First-principles data

one adsorbed Ir atom at an A-type step (square, {100}-like step face) on Ir(111) / r2SCAN+rVV10 (remark: this method missed its lab check on metal adatoms) / adatom adsorption energy at the lower step edge, referenced to the isolated atom (negative if bound) -7.162 eV
a single Rh adatom at a B step (with a triangular microfacet), with Ag in every second site of its edge, of Rh(111) / r2SCAN+rVV10 (remark: this method missed its lab check on metal adatoms; the adatom is metastable, as it's lower once it enters or rearranges the surface; the slab's magnetism may be an artefact; the added element's arrangement is assumed) / adatom adsorption energy at the lower step edge, referenced to the isolated atom (negative if bound) -5.022 eV
a single Cu adatom at a B step (with a triangular microfacet), with Sb in every second site of its edge, of Cu(111) / DFT (PBEsol) (remark: the same calculation in r2SCAN+rVV10 missed its lab check on metal adatoms; the adatom is metastable, as it's lower once it enters or rearranges the surface; the added element's arrangement is assumed) / adatom adsorption energy at the lower step edge, referenced to the isolated atom (negative if bound) -3.567 eV
a single Ru adatom at an A step (with a square microfacet), with Ta in every third site of its edge, of Ru(0001) / RPBE (remark: the same calculation in r2SCAN+rVV10 missed its lab check on metal adatoms; the added element's arrangement is assumed) / adatom adsorption energy at the lower step edge, referenced to the isolated atom (negative if bound) -5.755 eV
Mo adatom at a close-packed step on Mo(110) with In at alternate step-edge sites / DFT (PBEsol) (remark: the same calculation in r2SCAN+rVV10 missed its lab check on metal adatoms; the adatom is metastable, as it's lower once it enters or rearranges the surface; the added element's arrangement is assumed) / adatom adsorption energy at the lower step edge, referenced to the isolated atom (negative if bound) -6.514 eV